Simulation summary

Formula, Space group, Case, Method, Remark, Result
wurtzite aluminum nitride, "P6_3mc, no. 186", "Hf substituting for Al (Hf_Al), charge -1, spin 1, about Cs symmetry, nucleus: Al with 4 N at 1.87 to 1.91 Å, 3.35 Å from the atom with the most spin", r²SCAN on HSE06 geometries, the ground state is unsure, ²⁷Al C_Q -2.93 MHz; Voronoi spin population of the atom 0.011 electrons
α-alumina, "R-3c, no. 167", "Cl–Zr defect pair (Cl_O–Zr_Al), charge 0, spin 1, about C1 symmetry, nucleus: Al with 6 O at 1.82 to 2.00 Å, 3.72 Å from the atom with the most spin", PBEsol on HSE06 geometries, the ground state is unsure, ²⁷Al C_Q -3.72 MHz; Voronoi spin population of the atom 0.005 electrons
A-lanthanum oxide, -, "Al–Al defect pair (Al_La–Al_La), charge +1, spin 1/2, about C1 symmetry, nucleus: Al with 4 O at 1.77 to 1.86 Å and 1 Al at 2.65 Å, part of the defect, 5.96 Å from the atom with the most spin", PBEsol on HSE06 geometries, -, ²⁷Al C_Q 11.6 MHz; Voronoi spin population of the atom 0.000 electrons
monoclinic zirconia, "P2_1/c, no. 14", "Al–Cl defect pair (Al_Zr–Cl_O), charge -1, spin 1/2, on the O site with 3 Zr at a mean 2.09 Å, about C1 symmetry, nucleus: Al with 5 O at 1.82 to 2.03 Å and 1 Cl at 2.33 Å, part of the defect, 4.64 Å from the atom with the most spin", hybrid DFT (HSE06), "the sign means little, as η is near 1", ²⁷Al C_Q -4.07 MHz; EFG asymmetry parameter η 0.98